r2SCAN gives V_O–Cl complex near the a-SiO2/a-InGaZnO4 interface, model 2 (distance from interface 1 into the amorphous SiO2: 1.7 Å) (remark: one site in one model; not checked against measurements) a dissociation energy for release of a free Cl atom, defect charge q = 0 in both initial and final states of 3.18 eV.
HSE06 predicts that oxygen vacancy with incorporated chlorine near the interface between amorphous Al2O3 and the amorphous InGa3Zn2O8 beneath it (distance from interface 1 into the amorphous Al2O3: 0.7 Å) (remark: one site in one model; not checked against measurements) has a dissociation energy for release of a free Cl atom, defect charge q = +1 in both initial and final states of 4.18 eV.